Calculations on Y$_{2}$MnFeO$_{6}$ (yttrium manganese iron oxide) (space group No. 14) (transition: Néel) with r2SCAN+U fit to orders yield a mean-field Néel temperature T_N from energy mapping of 326 K, a Curie-Weiss temperature from energy mapping of -353 K, a magnon bandwidth W from a fit to the energies of magnetic configurations of 43 meV and a spin-wave velocity v$_{sw}$ from exchange constants fitted to different magnetic orders of 15.1 km s⁻¹. Calculations on γ-NaFeO$_{2}$ (transition: Néel) with r2SCAN+U fit to orders yield a mean-field Néel temperature T_N from energy mapping of 1156 K, a Curie-Weiss temperature from energy mapping of -1220 K, a magnon bandwidth W from a fit to the energies of magnetic configurations of 120 meV and a spin-wave velocity v$_{sw}$ from exchange constants fitted to different magnetic orders of 35.6 km s⁻¹. Calculations on TlCuFe2Se4 (space group P4122) (transition: Néel) with r2SCAN+rVV10 fit to orders yield a mean-field Néel temperature T_N from energy mapping of 1530 K, a Curie-Weiss temperature from energy mapping of -1971 K, a magnon bandwidth W from a fit to the energies of magnetic configurations of 199 meV and a spin-wave velocity v$_{sw}$ from exchange constants fitted to different magnetic orders of 54.8 km s⁻¹. Calculations on Rb$_{2}$NiMnCl$_{6}$ (rubidium nickel manganese chloride) (space group No. 123) (transition: Néel) with r2SCAN+U+rVV10 fit to orders, mean field yield a mean-field Néel temperature T_N from energy mapping of 345 K. Calculations on NiTiN2 (space group I41/amd) (transition: Néel) with r2SCAN fit to orders, mean field yield a mean-field Néel temperature T_N from energy mapping of 1013 K. Calculations on Ba$_{2}$Mn$_{2}$O$_{5}$ (barium manganese oxide) (space group No. 63) (transition: Néel) with r2SCAN+U fit to orders, mean field yield a mean-field Néel temperature T_N from energy mapping of 828 K. Calculations on Cs$_{2}$MgMnF$_{6}$ (cesium magnesium manganese fluoride) (space group No. 123) (transition: Néel) with r2SCAN+U fit to orders yield a mean-field Néel temperature T_N from energy mapping of 29 K, a Curie-Weiss temperature from energy mapping of -29 K, a magnon bandwidth W from a fit to the energies of magnetic configurations of 3 meV and a spin-wave velocity v$_{sw}$ from exchange constants fitted to different magnetic orders of 1.9 km s⁻¹. Calculations on CsFeO$_{2}$ (cesium iron oxide) (space group No. 122) (transition: Néel) with r2SCAN+U fit to orders, mean field yield a mean-field Néel temperature T_N from energy mapping of 1358 K. With r2SCAN+U fit to orders, mean field, we obtain for MnFe(BO$_{3}$)(CO$_{3}$) (space group No. 13) (transition: Néel) a mean-field Néel temperature T_N from energy mapping of 307 K. Calculations on GaCrTe$_{3}$ (gallium chromium telluride) (space group No. 160) (transition: Néel) with r2SCAN+rVV10 fit to orders, mean field yield a mean-field Néel temperature T_N from energy mapping of 391 K. Calculations on CsVCl3 (space group P63/mmc) (transition: Néel) with r2SCAN+rVV10 fit to orders, mean field yield a mean-field Néel temperature T_N from energy mapping of 696 K. Calculations on Mn2SeS (space group P-6m2) (transition: Néel) with r2SCAN+rVV10 fit to orders yield a mean-field Néel temperature T_N from energy mapping of 726 K, a Curie-Weiss temperature from energy mapping of -1107 K, a magnon bandwidth W from a fit to the energies of magnetic configurations of 82 meV and a spin-wave velocity v$_{sw}$ from exchange constants fitted to different magnetic orders of 37.8 km s⁻¹.